Simulation summary

clean W(110) surface, reaction TiCl4 → TiCl2* + Cl* + Cl* (in which further bonds part too), surface cell area 1.13 nm² by r2SCAN+rVV10 (remark: not checked against measurements; other bonds change too) → reaction energy (from the separated reactants to the adsorbed products, with the surface annealed) -4.19 eV
Pca2_1 HfO<sub>2</sub> (101) slab in vacuum (7 cation layers), without surface passivation, polar axis along [001] by one-shot HSE06 on r2SCAN+rVV10 orbitals and geometries (remark: not checked against measurements; includes the effect of the field from its faces' net charge; it may have no barrier to the lower form; only metastable) → excess energy per surface area (mean of both faces, relative to the crystal) 1.903 J/m², energy relative to the bulk monoclinic (P21/c) phase 689.4 meV per cation
coincidence interface of Ru(0001) with TiN(001), coincidence-site match of 16:11 surface cells, θ = 4.3°, TiN strain 3.1%, -0.2% by r2SCAN (remark: this method missed its lab check; an idealized interface) → work of adhesion 2.11 J/m²
gaseous Ge(NMe2)⁻, triplet, anion of: (dimethylamido)germanium by PBE0-D3(BJ)//ωB97X-D3(BJ) (remark: the singlet is spin-contaminated, so the true gap may differ much; a ground state's spin is unsure) → electronic energy of the singlet relative to the triplet 0.16 eV
conversion of [Zr(OH)<sub>4</sub>(H<sub>2</sub>O)<sub>2</sub>] to [Zr(CHO<sub>2</sub>)(OH)<sub>3</sub>(H<sub>2</sub>O)<sub>2</sub>] in water with uptake of CH<sub>2</sub>O<sub>2</sub> and release of H<sub>2</sub>O, ligand, in any protonation state: formate by ωB97M-V/C-PCM//B3LYP-D4 with no outer waters (remark: not checked against measurements, and ωB97M-V/SMD's mean absolute error on binding constants is 8.1 log units) → log10 of the equilibrium constant at 25 °C 5.7
O-site F in amorphous Ga-Zn mixed oxide ([Ga]:[Zn] = 2:1), charge -1, as a fluoride ion, with two electrons trapped near it, with F bonded to Ga at 1.86 Å, Zn at 2.25 Å by r2SCAN (remark: a learned potential made the glass) → highest harmonic wavenumber of the defect's atoms, with the host held 471 cm-1, Bader charge of that F -0.80 e
HCOOH* → COOH* + H* on Ru(0001) already carrying 9.8 × 10¹⁴ CO/cm², supercell area of 1.02 nm² by optB88-vdW//rev-vdW-DF2 (remark: the same calculation in rev-vdW-DF2 missed its lab check on clean surfaces' barriers; any barrier to entering the layer is left out) → energy of the transition state relative to the gas-phase reactant -0.10 eV
HfZrO4 [P-1], interstitial Si, an ordered alloy by r2SCAN with HSE06 band edges (remark: a lower state may be missing; an unsure finite-size correction; the host's gap may be too narrow) → transition level above valence band (+4/+2) 3.50 eV, transition level below conduction band (+4/+2) 1.88 eV
Zn–Y pair (neutral atoms, isolated), most stable electronic state found within the spin-unrestricted approach by scalar-relativistic Hartree-Fock (remark: unlike r2SCAN's) → net number of unpaired spins (0.25 Å apart) 1
β-Ga<sub>2</sub>O<sub>3</sub>, W substituting for Ga, on Ga bonded to 6 O at 2.00 Å on average, magnetization 0 μB per cell at charge +3 and 1 μB per cell at charge +2 by DD-r2SCAN (remark: such values missed their lab check) → relaxation energy (charge +3, from the geometry of charge +2) 1.18 eV, Huang Rhys factor (charge +3, from the geometry of charge +2) 27, effective phonon energy (charge +3, along the +3/+2 configuration coordinate) 38 meV, relaxation energy (charge +2, from the geometry of charge +3) 1.22 eV, Huang Rhys factor (charge +2, from the geometry of charge +3) 27, effective phonon energy (charge +2, along the +3/+2 configuration coordinate) 39 meV
gas-phase dissociation InMe2(NMe2) → InMe2 + NMe2 by r2SCAN-D4//ωB97X-D3(BJ) (remark: not checked against measurements) → bond dissociation energy at 0 K 2.43 eV
amorphous SiO<sub>2</sub> surface with 4.1 OH groups per nm², band of the antisymmetric Si-O stretch of O bonded to two Si (the higher in wavenumber of 2 such; one mode per cell) at the reacting site after the step O-H* + O-SiH3* → (O)2SiH2* + H2 (earlier: SiH3(NiPr2) binds at O-H and loses NiPr2 as HNiPr2), 1.5 nm² surface cell by r2SCAN+rVV10 (remark: one small patch, and a learned potential made the glass; the product may have lower forms) → mean length of the stretching bonds 1.628 Å, Cartesian force constant between the bond's two atoms (along the bond) 25.4 eV/Å², share of the named motion in the band 73 %